First-principles data

According to HSE12, Hf$_2$N$_2$Se in No. 194 has a computed E$_g$^dir of 3.114 eV.